The O$_{i}$-O$_{i}$ associate in Si (most favourable atomic arrangement for each defect charge) was studied in DD-r²SCAN, where its defect relaxation volume for q = 0 equals 19.8 Å³, its dE_f/dε for biaxial strain in the (001) plane, tension positive, q = 0 equals -154 meV/%, its strain derivative of the defect formation energy for uniaxial stress along [110] (tensile strain positive), charge state 0, minimum over defect orientations equals -153 meV/% and its maximum ∂E$_{form}$/∂ε over orientations, uniaxial tension along [110] with lateral relaxation, charge state 0 equals 9 meV/%.
Within r2SCAN, the F$_{i}$-H$_{i}$ associate in monoclinic HfO$_2$ (most favourable atomic arrangement for each defect charge) (remark: not checked against measurements) is found to have a defect relaxation volume for q = 0 of 5.3 Å³, a dE_f/dε for biaxial strain in the (001) plane, tension positive, q = 0 of 13 meV/% and a strain derivative of the defect formation energy under uniaxial tension along [100], charge state 0 of 11 meV/%.